DFT results

## Sr2TiTa2MoO12 in P3, No. 143
HSE06 hybrid DFT results
formation energy from the elements: -2.90 eV/atom

## Ti4SnC3 in P63/mmc
DFT (PBEsol) results
formation energy from the elements: -0.88 eV/atom

## Sc3NbN4 in Pm-3m
DFT (PBEsol) results
formation energy from the elements: -1.92 eV/atom

## VReOs6 in P-6m2, No. 187
DFT (PBEsol) results
formation energy from the elements: -0.09 eV/atom

## YAgGe2Te4 in R3m
r2SCAN meta-GGA results
formation energy from the elements: -0.53 eV/atom

## InAlP2 in I212121
r2SCAN meta-GGA results
formation energy from the elements: -0.56 eV/atom

## Sc3Zr2N5 in C2/m, No. 12
r2SCAN meta-GGA results
formation energy from the elements: -2.13 eV/atom

## ZnPdO3 in R3c
r²SCAN+rVV10 results
formation energy from the elements: -0.95 eV/atom

## LiGaSb4 in F222, No. 22
r²SCAN+rVV10 results
formation energy from the elements: -0.16 eV/atom

## Hg2AsP3 in P21
r²SCAN+rVV10 results
formation energy from the elements: 0.03 eV/atom

## Pt6AsS11 in P2/m, No. 10
r2SCAN meta-GGA results
formation energy from the elements: -0.43 eV/atom

## Tm2CuFeO6 in P2_1/c, No. 14
r²SCAN+U results
formation energy from the elements: -2.64 eV/atom

## LiSn4 in P-6m2, No. 187
r2SCAN meta-GGA results
formation energy from the elements: 0.01 eV/atom

## Na3Sc4NbO6N2 in R-3m, No. 166
r²SCAN+rVV10 results
formation energy from the elements: -2.82 eV/atom

## Ta2Ir2InSb in P-4m2, No. 115
r²SCAN+rVV10 results
formation energy from the elements: -0.53 eV/atom

## PbBi2Se4 in R-3m, No. 166
HSE06+D3 results
formation energy from the elements: -0.47 eV/atom

## sphene (CaTiSiO5) in C2/c, No. 15
HSE06 hybrid DFT results
formation energy from the elements: -3.18 eV/atom
experiment: CaTiSiO5 (titanite, P21/c): formation enthalpy = -2598 kJ/mol

## La3Bi2Te3 in P6_3/mcm, No. 193
r²SCAN+rVV10 results
formation energy from the elements: -1.41 eV/atom

## Lu4V3IrB16 in Pm, No. 6
HSE06 hybrid DFT results
formation energy from the elements: -0.78 eV/atom

## BeSiP2 in I-42d
r2SCAN meta-GGA results
formation energy from the elements: -0.45 eV/atom

## Na2AlNbO5 in Ima2, No. 46
r2SCAN meta-GGA results
formation energy from the elements: -2.75 eV/atom

## NaCd12In in Ima2, No. 46
r2SCAN meta-GGA results
formation energy from the elements: -0.03 eV/atom

## RuP4 in P4_12_12, No. 92
r2SCAN meta-GGA results
formation energy from the elements: -0.51 eV/atom

## Ge3SiS8 in C2, No. 5
optB86b-vdW results
formation energy from the elements: -0.41 eV/atom

## RhIn3 in P6_3/mmc, No. 194
DFT (PBEsol) results
formation energy from the elements: -0.17 eV/atom

## Pt3Ge2 in Pnma, No. 62
r2SCAN meta-GGA results
formation energy from the elements: -0.44 eV/atom

## HfTiO2 in Imm2, No. 44
r²SCAN+U results
formation energy from the elements: -2.50 eV/atom

## Sc6IrO12 in R-3
r2SCAN meta-GGA results
formation energy from the elements: -3.19 eV/atom

## Ba6Sn2NBr in P2_1/c, No. 14
r2SCAN meta-GGA results
formation energy from the elements: -1.03 eV/atom

## K5Ge2Se5 in P-1, No. 2
r²SCAN+rVV10 results
formation energy from the elements: -1.07 eV/atom

## Al2SnS4 in C2/c, No. 15
HSE06 hybrid DFT results
formation energy from the elements: -0.98 eV/atom

## Cd2HfNbO6 in R3
HSE06 hybrid DFT results
formation energy from the elements: -2.37 eV/atom